Calculated properties

the gas-phase dissociative electron attachment e⁻ + YCl3(thf) → YCl2(thf)⁻ (as loosely held pieces) + Cl, thf: tetrahydrofuran | PBE0-D3(BJ)//ωB97X-D3(BJ) (remark: not checked against measurements) | reaction threshold energy from thermochemistry at 0 K: 5.16 eV
a Ga vacancy near the interface of HfO2 on GaAs(110), 3.3 Å into the GaAs from interface 2, the lower (110) face of GaAs against HfO2, at a site bonded to 4 As | HISS (remark: one site in one model; the defect moves or rebonds away from this site; the same calculation in HSE06 missed its lab check) | ε(+1/-2) − E_VBM, GaAs: 0.59 eV
Ru2Al3 (I4/mmm), Nb migration by the vacancy mechanism, on Al's site, paired with a vacancy of Al | r2SCAN (remark: not checked against measurements; a lower, disordered structure isn't counted; an upper bound; activation energies built on it missed their lab check) | in-plane migration barrier, (001) plane: 1.36 eV | upper bound on the migration barrier for three-dimensional diffusion: 4.00 eV | highest saddle-point energy for solute jumps, relative to the most stable solute–vacancy pair: 1.17 eV
amorphous In-Zn oxide (In:Zn = 1:5), O atom (bonded to 2 In and 2 Zn at 1.91 to 2.28 Å), defect-free, quenched sample 5 | r2SCAN with semicore states (remark: such values missed their lab check; a learned potential made the glass) | ¹⁷O quadrupolar coupling constant C_Q: -1.61 MHz
gaseous Ru(EtCp)Me(CO)2, name: dicarbonyl(ethylcyclopentadienyl)(methyl)ruthenium | binary-encounter-Bethe (BEB) theory on Hartree-Fock orbitals with an ωB97M-V threshold (remark: not checked against measurements) | total ionization cross section at an incident electron energy of 10 eV: 0.590 Å² | total ionization cross section at an incident electron energy of 12 eV: 1.62 Å²
the gas-phase dissociative ionization e⁻ + RuH(iPr-amd)(CO)2 → RuH(CO)2⁺ + iPr-amd + 2 e⁻, iPr-amd: N,N'-diisopropylacetamidinato | PBE0-D3(BJ)//ωB97X-D3(BJ) (remark: not checked against measurements) | reaction threshold energy from thermochemistry at 0 K: 11.61 eV
dissociation of adsorbed HCl into Cl* and H* on Ru(0001) at a Cl precoverage of 6.9 nm⁻², in-plane cell area 1.02 nm² | optB88-vdW//rev-vdW-DF2 (remark: the same calculation in rev-vdW-DF2 missed its lab check on clean surfaces' barriers; any barrier to entering the layer is left out; the saddle is mainly another motion than the bond's breaking) | transition-state energy relative to the gas-phase reactant: 0.10 eV
amorphous Ga-Zn oxide (Ga:Zn = 1:2), Ga atom (bonded to 4 O; 2.93 Å from the defect) at an O vacancy (charge +2; the missing O was bonded to 2 Ga and 1 Zn; nearest metals Zn at 2.8 Å, Ga at 2.9 Å, Ga at 3.0 Å, Zn at 3.0 Å and Ga at 3.3 Å) | LAK on r2SCAN geometries (remark: such values missed their lab check; a learned potential made the glass; includes a lasting rearrangement of the glass) | C_Q(⁷¹Ga): 25.0 MHz